Calculated properties

r²SCAN+rVV10 run on CoC4N2H4Cl2 (Cmmm), sheet, 2 layers finished: thickness t measured between outermost atomic centres = 10.15 Å, average layer spacing d_avg = 6.019 Å
MACE-MPA-0 (machine-learned potential) run on PtIrBa₆ (R3̄, #148) finished: volume per atom = 49.7 Å^3/atom
HSEsol run on GaNi₂Hf₂, thin (101)-oriented layer, about 12 Å thick (on the ordered crystal's own axes), with Co for the outermost Ni finished: calculated bandgap = 0.00 eV
LAK run on Al₅W (P6₃22, #182), substitutional chromium on the tungsten site, 1 in 6 (remark: doubtful: it includes the strain energy of another functional's geometry) finished: substitution energy E_sub = 0.91 eV
PBEsol run on Ca₂Sr₃Ba₄(0 1 0) surface (C2/m, #12), 13.3 Å film finished: density of electronic states g(E) within roughly 0.2 eV on either side of the Fermi level = 1.386 states/eV per atom
r2SCAN run on AlIn₆Mg₅ (Immm, #71), neutral vacancy on the indium sublattice (next to 1 Al, 4 In and 7 Mg), 36-atom cell finished: density of electronic states g(E) within roughly 0.4 eV on either side of the Fermi level = 0.381 states/eV per atom
r2SCAN run on Ca₄Sb₂N(1 0 0) surface (I4/mmm, #139), 11.8 Å film finished: average nearest-neighbor distance = 2.647 Å, vertical distance between the film's topmost and bottommost nuclei = 9.595 Å, shortest nearest-neighbor distance = 2.343 Å
LDA run on KCsSeF₆ (P312, #149), neutral interstitial selenium, 27-atom cell finished: total magnetization of the cell = 2 Bohr magnetons, maximum atom-resolved spin moment = 1.035 Bohr magnetons
HSE06 run on Al₃Ga₂IrSc₃, thin (101̄0)-oriented layer, about 12 Å thick (on the ordered crystal's own axes), with In for the outermost Ga finished: E_vac − E_F = 3.83 eV
HSE06 run on WHfN₂ (P6̄, #174) finished: calculated bandgap = 0.00 eV
r2SCAN run on Pb₂AgClBr₄(1 0 0) surface (C2/m, #12), 5.9 Å film finished: surface energy per unit area = 0.28 J m⁻²
PBEsol run on Ag₆Ni₁₂NbTi₁₁ (Amm2, #38) finished: density of electronic states g(E) within roughly 0.4 eV on either side of the Fermi level = 0.853 states/eV per atom